First-principles data

Crystal	Space group	System	Functional	Remark	Result
Mg4SSe3	No. 38	biaxially strained by +3.6% in the (001) plane, cell otherwise fixed	r2SCAN meta-GGA	-	hole mass (harmonic mean over directions) 0.686 m_e; energy relative to the unstrained cell 21.15 meV/atom; mean in-plane stress, positive in tension 3.515 GPa
C5H5ClIAs	No. 11	under 3 GPa pressure	r2SCAN+D3(BJ)	-	longest distance from I to its first shell of neighbours 1.650 Å; change in volume -19.95 %
Cd2Al3GaTe8	No. 5	-	r2SCAN meta-GGA	-	formation energy -0.6 eV per atom
La2Y3ScSe9	No. 156	-	SevenNet-0+D3(BJ) (machine-learned potential)	-	formation energy -1.8 eV per atom
Zr2TaGe6	No. 21	-	MS0	-	density of states within about 0.2 eV of the Fermi level 0.298 states/eV per atom
C20H8F2Mn2O8S2	No. 2	-	r2SCAN+rVV10	doubtful	hole mass (harmonic mean over directions) 4.175 m_e
LaLuAl2O6	P4/mmm	-	rev-vdW-DF2	doubtful: it includes the strain energy of another functional's geometry	formation energy -3.5 eV per atom
AsSb	No. 11	-	RPA@r2SCAN	-	formation energy 0.1 eV per atom
Ga3B3As4Sb2	No. 156	-	r2SCAN meta-GGA	-	formation energy 0.1 eV per atom
thiourea (CH4N2S) phase VI	Pnma	at 3 GPa	HSE06+D3	-	volume 9 Å³ per atom
MgIn2Se2S2	No. 5	-	mTASK	-	calculated smallest direct gap 2.940 eV
Zn2Ge3	No. 12	-	HSE06 hybrid DFT	-	density of states within about 0.2 eV of the Fermi level 0.326 states/eV per atom